With GGA-PBEsol, we obtain for Rh5AgIn4 (space group P4/mmm, #123) an electronic DOS in a window of about ±0.2 eV centered on the Fermi energy of 0.385 states/eV per atom. Calculations on the (10-10) MgZr6Bi2 surface (space group P-62m, #189) (13.5 Å film) with r2SCAN+SOC yield an electronic DOS in a window of about ±0.2 eV centered on the Fermi energy of 0.939 states/eV per atom.